{"formula": "gas-phase ion-pair formation e⁻ + Rh(allyl)2 → Rh(allyl)⁺ + allyl⁻ + e⁻", "xc": "B2GP-PLYP-D3(BJ)//ωB97X-D3(BJ)", "remark": "not checked against measurements", "thermochemical threshold energy at 0 K [eV]": 9.21}
{"formula": "the reaction CH2NH* → CHNH* + H* on N/Ti-terminated TiN(100)", "xc": "r2SCAN+rVV10//rev-vdW-DF2", "remark": "the same calculation in rev-vdW-DF2 missed its lab check", "activation barrier from the adsorbed reactant [eV]": 1.12, "energy of the transition state relative to the gas-phase reactant [eV]": -0.02}
{"formula": "bare (110) face of molybdenum", "case": "reaction MoOCl4 → MoCl4* + O*, 1.12 nm² cell", "xc": "r2SCAN+rVV10", "remark": "this method missed its lab check on barriers; a higher saddle may lie on the way; a structure isn't fully relaxed; an unconfirmed saddle", "transition-state energy (relative to the separated reactants) [eV]": -6.28}
{"formula": "Si0.5Ge0.5(100) with 1.6 O atoms per nm² adsorbed onto its 2×1 phase of doubly H-occupied dimers (one H on each atom)", "case": "1.23 nm² cell", "xc": "HSE06//r2SCAN+rVV10", "remark": "a rebuilt layer, which a real surface needn't reach; one random arrangement of the alloy; r2SCAN+rVV10 missed its lab check on level shifts", "highest occupied level of the slab (relative to vacuum) [eV]": -5.33, "lowest unoccupied level of the slab (relative to vacuum) [eV]": -3.37}
{"formula": "amorphous mixed oxide of indium, gallium and zinc in the atomic proportions 4:2:3", "case": "O atom (neighbours Zn at 1.90 Å (which has 4 O), In at 2.12 Å (5 O), In at 2.15 Å (5 O); 2.33 Å from the defect) at interstitial H (charge 0; as H on metal; nearest metals Zn at 1.7 Å, In at 2.4 Å, Zn at 3.0 Å, In at 3.2 Å and Zn at 3.2 Å)", "xc": "HSE06 on r2SCAN geometries", "remark": "a learned potential made the glass; the structure isn't a minimum in HSE06; this form is never the stable one in HSE06", "isotropic ¹⁷O hyperfine coupling [MHz]": -51.0, "principal ¹⁷O hyperfine value (smallest in size) [MHz]": -25.0, "principal ¹⁷O hyperfine value (middle in size) [MHz]": -25.0, "principal ¹⁷O hyperfine value (largest in size) [MHz]": -103}
{"formula": "bilayer of α-In2Se3 (fourfold side down) on α-In2Se3 (fourfold side up) midway between AcBbA BcCaB and AcBbA CaAbC stacking", "case": "sites lettered from the bottom, anions in capitals, in an applied vertical field D/ε0, positive upward, atoms held fixed", "xc": "LDA", "remark": "not checked against measurements", "energy relative to AcBbA BcCaB stacking at 2 V/nm [meV per unit cell]": 21.19}
{"formula": "NO adsorbed on Ir(211)", "case": "1.09 nm² cell", "xc": "rev-vdW-DF2", "work function (7.3 per nm²) [eV]": 5.47, "mean Bader charge per adsorbate (7.3 per nm²) [e]": -0.33, "work function (9.1 per nm²) [eV]": 5.72, "mean Bader charge per adsorbate (9.1 per nm²) [e]": -0.33, "work function (11.0 per nm²) [eV]": 5.75, "mean Bader charge per adsorbate (11.0 per nm²) [e]": -0.33}
{"formula": "amorphous Si:H at 10 at.% H concentration (cell composition H12Si108)", "case": "one Ar atom", "xc": "r2SCAN+rVV10", "remark": "not checked against measurements; a learned potential made the glass", "barrier to permeation (highest point of the easiest path through the glass, relative to the free gas, median over 5 cells) [eV]": 4.20, "barrier to permeation with zero-point energy (highest point of the easiest path through the glass, relative to the free gas, median over 5 cells) [eV]": 4.23, "barrier to diffusion (highest point of the easiest path through the glass, relative to the lowest site, median over 5 cells) [eV]": 4.43, "barrier to diffusion with zero-point energy (highest point of the easiest path through the glass, relative to the lowest site, median over 5 cells) [eV]": 4.44}
{"formula": "isolated neutral Mn–Sr atom pair", "case": "lowest electronic state found, head-on collision, by centre-of-mass energy", "xc": "scalar-relativistic Hartree-Fock", "remark": "not checked against measurements", "distance of closest approach (at 1 eV) [Å]": 2.912, "distance of closest approach (at 3 eV) [Å]": 2.365, "distance of closest approach (at 10 eV) [Å]": 1.785, "distance of closest approach (at 30 eV) [Å]": 1.372, "distance of closest approach (at 100 eV) [Å]": 1.047, "distance of closest approach (at 300 eV) [Å]": 0.810}
{"formula": "H-terminated Si(100)-(2×1) (one H per dimer atom)", "case": "O atom (in CO2; bonded to C) of reacted CO2 (inserted into a surface Si-Si bond), coverage 0.85 per nm²", "xc": "PBEsol ΔSCF on r2SCAN+rVV10 geometries", "remark": "not checked against measurements; other products may be lower; less sure, as electrons probably drifted into a level that the hole pulls down", "core-level O 1s binding-energy shift (relative to O bonded to C in gaseous CO2) [eV]": -5.70}
{"formula": "CsCl-type RhAl with its (110) face coated by a thin layer of melt-quenched TaN", "case": "layer of 44 atoms per nm², mean of 2 samples, 100 Å² surface cell", "xc": "LAK + Boltzmann transport", "remark": "the same calculation in r2SCAN missed its lab check on pure metals; a learned potential made the layer; a wider cell would probably scatter more", "diffuseness 1 - p of electron scattering (share of drift momentum lost, 0 if specular)": 0.522, "added resistivity times thickness per surface of a thick film (averaged over current directions) [μΩ cm nm]": 15.28, "added resistivity times thickness per surface of a thick film (current along [001]) [μΩ cm nm]": 17.86, "added resistivity times thickness per surface of a thick film (current along [1-10]) [μΩ cm nm]": 12.89}
{"formula": "Σ7 (312) twin boundary in B20 CoSi", "xc": "PBEsol + Landauer transport", "remark": "the same calculation in r2SCAN missed its lab check on pure metals' clean boundaries; sensitive to the cell, as the crystal has few channels; its magnetic state is unsure", "specific resistance [fΩ m²]": 32.3, "mean electron reflection probability [%]": 71.0, "Landauer conductance per area [×10¹⁵ S/m²]": 0.02201}
{"formula": "RuAl (ruthenium monoaluminide)", "sg": "Pm-3m, #221", "case": "substrate-free layer, 1.04 nm thick, parallel to the (100) plane, 7 atomic layers, both faces Al-terminated, with 5.6 N atoms/nm² adsorbed in an ordered layer on the top face, 300 K, current along [011]", "xc": "r2SCAN", "remark": "not checked against measurements", "ballistic conductance per width [G₀/nm]": 7.37, "ballistic conductance per cross-sectional area [×10¹⁵ S/m²]": 0.547, "ratio to the bulk's ballistic conductance per area": 0.402, "ratio to the bulk's conductivity (at the same constant relaxation time)": 0.442, "ratio to the clean film's ballistic conductance (along the same crystal direction)": 0.735}
{"formula": "dicobalt hexacarbonyl tert-butylacetylene adsorbed on bare amorphous InGaZnO4", "case": "coverage 0.86 per nm², intact", "xc": "HSE06-D3//r2SCAN+rVV10", "remark": "not checked against measurements; one small patch, and a learned potential made the glass", "adsorption energy (negative if bound) [eV]": -1.47}
{"formula": "bare (111) face of copper", "case": "reaction HfCl4 → HfCl3* + Cl* at a full inhibitor layer of acetic acid (bound by AcOH → C2H3O2* + ½ H2; 6.7 per nm²), 1.48 nm² cell", "xc": "r2SCAN+rVV10", "remark": "not checked against measurements; from a constrained structure, not a true saddle; the inhibitors move aside, over an unknown barrier; the top may be a constrained point on the way into the layer", "transition-state energy (relative to the separated reactants) [eV]": -0.61, "shift of the transition-state energy by the inhibitor (inhibited less uninhibited surface, each at its best site) [eV]": 0.50}
{"formula": "gas-phase reaction SnF4(NHMe2) → SnF4 + HNMe2", "xc": "a collision-limit estimate on PBE0-D3(BJ)", "remark": "not checked against measurements", "log10 of an upper bound on the high-pressure rate constant in s⁻¹ (200 °C)": 3.5, "log10 of an upper bound on the high-pressure rate constant in s⁻¹ (300 °C)": 6.1, "log10 of an upper bound on the high-pressure rate constant in s⁻¹ (400 °C)": 7.8}
{"formula": "Ru (elemental ruthenium)", "sg": "P63/mmc, #194", "case": "(40-43) slab, unreconstructed, terrace ending in a close pair of planes, vicinal to (10-11), lowest-energy edge termination in PBEsol, whose least coordinated atom is Ru with 8 neighbours", "xc": "PBEsol", "remark": "not checked against measurements", "surface energy [J/m²]": 3.43}
{"formula": "amorphous In-Ga-Zn oxide (In:Ga:Zn = 4:1:1)", "case": "In atom (bonded to 6 O; 3.76 Å from the defect) at an O vacancy holding two H (charge 0; as two H on metals; the missing O was bonded to 3 In and 1 Ga; nearest metals In at 2.2 Å, In at 2.2 Å, In at 2.2 Å, Ga at 2.3 Å and In at 3.1 Å)", "xc": "HSE06 on r2SCAN geometries", "remark": "such values missed their lab check, which had only other elements; a learned potential made the glass", "quadrupole coupling C_Q of ¹¹⁵In [MHz]": 214}
{"formula": "one Rh atom on free-standing monolayer 1H-MoS2 with one S vacancy in the upper face, at 4% biaxial tension", "xc": "r2SCAN+rVV10", "remark": "this method missed its lab check", "binding energy (at its deepest site, against the free atom, positive if bound) [eV]": 5.08, "energy relative to the free atom (at the transition state for passing through) [eV]": -2.49, "energy relative to bulk Rh (at its deepest site) [eV]": 0.71, "energy relative to bulk Rh (at the transition state for passing through) [eV]": 3.30, "energy relative to an adatom on the pristine sheet (at its deepest site) [eV]": -1.86, "energy relative to an adatom on the pristine sheet (at the transition state for passing through) [eV]": 0.73}
{"formula": "C vacancy near the interface of SiO2 on 4H-SiC(11-20)", "case": "0.8 Å into the 4H-SiC from interface 2, at a site bonded to 1 O + 3 Si", "xc": "HSE06", "remark": "one site in one model; one charge is only metastable; this method missed its lab check", "vertical level above valence band of 4H-SiC (charge -2 to -1) [eV]": 3.11, "relaxation energy after the vertical transition (charge -2 to -1) [eV]": 0.58, "mass-weighted displacement ΔQ between the charge states (-1/-2) [amu^½ Å]": 1.8}
{"formula": "gaseous Al(N(CH3)2)Br2", "case": "10 Pa in 100 Pa of N2", "xc": "unimolecular rate theory on ωB97M(2)//PBE0-D3(BJ)", "remark": "the same calculation in ωB97M-V missed its lab check on main-group rates", "log10 of the total one-step unimolecular decomposition rate in s⁻¹ (100 °C)": -10.5, "log10 of the total one-step unimolecular decomposition rate in s⁻¹ (200 °C)": -5.4, "log10 of the total one-step unimolecular decomposition rate in s⁻¹ (300 °C)": -2.1, "log10 of the total one-step unimolecular decomposition rate in s⁻¹ (400 °C)": 0.2, "temperature at which the total one-step unimolecular decomposition rate reaches 0.01 s⁻¹ [°C]": 305}
{"formula": "Ge_Al at the 180° (11-20) domain wall in wurtzite AlN", "case": "the armchair inversion boundary, charge +1, one defect per 107 Å² of wall", "xc": "PBEsol on r2SCAN+rVV10 geometries", "remark": "not checked against measurements; uncorrected for its images' field, which can attract the wall", "binding energy to the wall (positive if they attract) [eV]": -0.009, "size of its energy difference between the two domains [eV]": 0.000}
{"formula": "Cl⁻ formation from gaseous MoH2Cl2 by electron-induced ion-pair dissociation, leaving a rearranged MoH2Cl⁺ fragment", "xc": "CCSD(T)//ωB97X-D3(BJ)", "remark": "not checked against measurements", "thermochemical threshold energy at 0 K [eV]": 8.50}
{"formula": "N in place of one Nb atom 4.1 Å below the Si-terminated NbSi2(10-12) surface", "case": "N relaxes off the site", "xc": "RPBE on rescaled rev-vdW-DF2 geometries", "remark": "the same calculation in rev-vdW-DF2 missed its lab check on pure metals", "substitution energy (N taken from gaseous NH3 minus 3/2 H2, Nb returned to solid Nb) [eV]": 5.42}
{"formula": "an isolated pair of neutral K and Ga atoms", "case": "lowest electronic state found, classical scattering by the repulsive part of the potential, by centre-of-mass energy", "xc": "scalar-relativistic CCSD(T)", "remark": "not checked against measurements", "momentum-transfer cross section (at 100 eV) [Å²]": 3.69, "momentum-transfer cross section (at 300 eV) [Å²]": 2.08, "momentum-transfer cross section (at 1000 eV) [Å²]": 1.05, "momentum-transfer cross section (at 3000 eV) [Å²]": 0.518}
{"formula": "the reaction BC* → B* + C* on Ru/Si-terminated CsCl-type RuSi(110)", "xc": "optB88-vdW//rev-vdW-DF2", "remark": "not checked against measurements; the surface itself rearranges", "reaction energy (each species adsorbed separately) [eV]": 0.74}
{"formula": "MgO", "sg": "Fm-3m", "case": "interstitial Ni, neutral, 1e20 defects/cm³", "xc": "PBEsol (partly with r2SCAN force constants) + T-matrix and Boltzmann transport", "remark": "the same calculation in r2SCAN missed its lab check; rough, as an atom is too loosely held to be harmonic", "lattice thermal conductivity at 300 K (with only the defect's force-constant change, as if it had no mass) [W/(m K)]": 31.5}
{"formula": "(100) surface of HfF4 with one extra HfF4 unit", "case": "ligand transfer F* + AlCl(CH3)2 → CH3* + AlFCl(CH3), which hands CH3 to the added Hf atom (originally bonded to 6 F), 1.52 nm² cell", "xc": "transition-state theory on rev-vdW-DF2//r2SCAN+rVV10", "remark": "r2SCAN+rVV10 missed its lab check on barriers; a higher saddle may lie on the way; the barrier may be largely the molecule's release from another site; the products lie above the transition state", "log10 of the rate of crossing the barrier in s⁻¹ (from the gas at 1 Torr, per free site, 250 °C)": 2.2, "log10 of the rate of crossing the barrier in s⁻¹ (from the gas at 1 Torr, per free site, 350 °C)": 1.6, "log10 of the rate constant of crossing the barrier in s⁻¹ (from the adsorbed state, 150 °C)": 0.1, "log10 of the rate constant of crossing the barrier in s⁻¹ (from the adsorbed state, 250 °C)": 2.3, "log10 of the rate constant of crossing the barrier in s⁻¹ (from the adsorbed state, 350 °C)": 3.8}
{"formula": "gaseous TiF4(CO)", "case": "name: carbonyltetrafluorotitanium", "xc": "ωB97M-V//ωB97X-D3(BJ)", "remark": "not checked against measurements; DFT may falsely share the charge between the ion's pieces", "adiabatic ionization energy (the cation is in loosely held pieces) [eV]": 12.38}
{"formula": "potassium interstitial in amorphous Si3N4", "case": "Fermi level at mid-gap", "xc": "r2SCAN+rVV10 on r2SCAN geometries", "remark": "not checked against measurements; a learned potential made the glass; the guest binds to a flaw of the glass in some cells", "most stable charge state [e]": 1}
{"formula": "amorphous In-Ga-Zn oxide (In:Ga:Zn = 3:1:2)", "case": "O atom (bonded to 2 In and 1 Ga; 3.05 Å from the defect) at an O vacancy holding two H (charge 0; as two H on metals; the missing O was bonded to 2 In and 1 Ga; nearest metals Ga at 1.8 Å, In at 2.1 Å, In at 2.4 Å, Ga at 3.4 Å and Zn at 3.5 Å)", "xc": "r2SCAN", "remark": "not checked against measurements; a learned potential made the glass; with the core hole its sign may differ", "initial-state O 1s binding-energy shift (relative to its element's mean in the defect-free film) [eV]": -0.28, "initial-state O 1s binding-energy shift (relative to the same atom without the defect) [eV]": 0.17}
{"formula": "α-quartz silicon(IV) oxide", "sg": "P3221, #154", "case": "C–Ge defect pair (CSi–GeSi), charge 0, C1 symmetry, local vibrational mode: the highest of 5, in a phonon gap", "xc": "PBEsol at r2SCAN's lattice", "remark": "its lab check passed, but had no case like this", "harmonic wavenumber [cm-1]": 1012}